r2SCAN+rVV10 predicts that the reaction Hf* + 4 F* + 4 CH3OH(g) → Hf vacancy + Hf(OCH3)4(g) + 4 HF(g) at a top Hf atom (originally bonded to 6 F) on HfF4(-111) (1.78 nm² cell) (remark: this method missed its lab check on which materials etch) has an overall reaction energy per atom removed of 4.84 eV.